According to rev-vdW-DF2//r2SCAN+rVV10, the removal of one surface atom as InCl3(g) on initially bare InP(110), after adsorbing 6.1 HCl per nm² (1.47 nm² cell) (remark: not checked against measurements; a rebuilt layer, which a real surface needn't reach; an upper bound) has an energy required for removal at the least strongly held site found, any ligands being taken from the surface of 3.03 eV.
At the HSE06//r2SCAN+rVV10 level, the removal of one surface atom as ZnF2(g) on rearranged form of amorphous InGaZnO4 with OH, after adsorbing 6.9 HF per nm² (1.16 nm² cell) (remark: not checked against measurements; a rebuilt layer, which a real surface needn't reach; an upper bound; one patch of a glass that a learned potential made) shows an energy required for removal at the least strongly held site found, any ligands being taken from the surface of 2.51 eV.
At the RPBE//r2SCAN+rVV10 level, the removal of one surface atom as SiBr4(g) on initially bare Si0.5Ge0.5(100), with buckled dimers (p(2×2)), after adsorbing 8.2 Br per nm² (1.23 nm^2 surface supercell) (remark: not checked against measurements; a rebuilt layer, which a real surface needn't reach; an upper bound; one random arrangement of the alloy) shows an energy required for removal at the least strongly held site found, any ligands being taken from the surface of 0.30 eV.
At the rev-vdW-DF2//r2SCAN+rVV10 level, the removal of one surface atom as GeF(g) on germanium (100) surface, initially bare with p(2×2) buckled dimers, after adsorption of 1.6 × 10¹⁴ HF molecules/cm² (1.28 nm^2 surface supercell) (remark: not checked against measurements; an upper bound) shows an energy required for removal at the least strongly held site found, any ligands being taken from the surface of 4.10 eV.
According to rev-vdW-DF2//r2SCAN+rVV10, the removal of one surface atom as Al(g) on initially bare Al(111), after adsorbing 1.2 O per nm² (0.83 nm² cell) (remark: not checked against measurements; an upper bound) has an energy required for removal at the least strongly held site found, any ligands being taken from the surface of 4.21 eV.
According to rev-vdW-DF2//r2SCAN+rVV10, the removal of one surface atom as Cu(g) on initially bare Cu(110), after adsorbing 1.4 H per nm² (0.72 nm² cell) (remark: not checked against measurements; an upper bound) has an energy required for removal at the least strongly held site found, any ligands being taken from the surface of 3.91 eV.
According to r2SCAN+rVV10, the removal of one surface atom as AlCl3(g) on initially clean (0001) facet of α-phase Al2O3 with HCl adsorbed to a surface density of 10.2 × 10¹⁴ molecules/cm² (1.37 nm^2 surface supercell) (remark: not checked against measurements; a rebuilt layer, which a real surface needn't reach; an upper bound) has an energy required for removal at the least strongly held site found, any ligands being taken from the surface of 1.25 eV.
According to r2SCAN+rVV10, the removal of one surface atom as SiH2(g) on monolayer H-terminated Si(110) (one H per top Si atom) after uptake of a further 6.4 H atoms per nm² (1.25 nm^2 surface supercell) (remark: not checked against measurements; a rebuilt layer, which a real surface needn't reach; an upper bound) has an energy required for removal at the least strongly held site found, any ligands being taken from the surface of 2.83 eV.
At the HSE06//r2SCAN+rVV10 level, the removal of one surface atom as AlBr3(g) on initially bare (10-10)-oriented AlN after a surface uptake of 4.3 × 10¹⁴ HBr/cm² (0.93 nm^2 surface supercell) (remark: not checked against measurements; an upper bound) shows an energy required for removal at the least strongly held site found, any ligands being taken from the surface of 6.58 eV.
According to r2SCAN+rVV10, the removal of one surface atom as H2O(g) on HF-adsorbed anatase TiO2(101) (2.6 HF/nm², initially bare) (1.16 nm^2 surface supercell) (remark: not checked against measurements; an upper bound) has an energy required for removal at the least strongly held site found, any ligands being taken from the surface of 1.34 eV.
According to rev-vdW-DF2//r2SCAN+rVV10, the removal of one surface atom as H2O(g) on hydroxylated wurtzite ZnO(0001) (5.6 bridging OH/nm²) following adsorption of 5.5 HCl/nm² (1.08 nm^2 surface supercell) (remark: not checked against measurements; a rebuilt layer, which a real surface needn't reach; an upper bound; the polar slab has an unscreened field) has an energy required for removal at the least strongly held site found, any ligands being taken from the surface of 1.00 eV.
According to rev-vdW-DF2//r2SCAN+rVV10, the removal of one surface atom as TiBr4(g) on initially clean TiN(100) after adsorption of 16.8 Br atoms per nm² (0.71 nm^2 surface supercell) (remark: not checked against measurements; a rebuilt layer, which a real surface needn't reach; an upper bound; the slab may be too thin) has an energy required for removal at the least strongly held site found, any ligands being taken from the surface of 1.48 eV.